Calculated properties

Task: estimate the DFT (r2SCAN) result for Ti2TaFe3 (P4/mmm).
Answer: ⟨q_Bader⟩(Ti) 1.26 e, ⟨q_Bader⟩(Ta) 0.81 e and ⟨q_Bader⟩(Fe) -1.11 e

Task: estimate the r2SCAN+U+rVV10 result for RbZnVCl6 (rubidium zinc vanadium chloride) (C2, no. 5).
Answer: volume 27 A^3/atom

Task: estimate the r2SCAN+U+rVV10 result for CsNiIrBr6 (cesium nickel iridium bromide) (P312, no. 149).
Answer: Cs-site Vzz -8.54 ×10²¹ V/m², Cs quadrupolar asymmetry parameter ηQ 0.00, magnitude of CQ(Cs) 0.708 MHz, max. NQR freq. (Cs) 0.152 MHz, Ni-site Vzz 0.61 ×10²¹ V/m² and Ni quadrupolar asymmetry parameter ηQ 0.00

Q: What does DFT (r2SCAN) give for VFe5Si2 (vanadium iron silicide) (R-3m, no. 166)?
A: The ⟨q_Bader⟩(V) is 1.04 e, the ⟨q_Bader⟩(Fe) is -0.18 e and the ⟨q_Bader⟩(Si) is -0.07 e.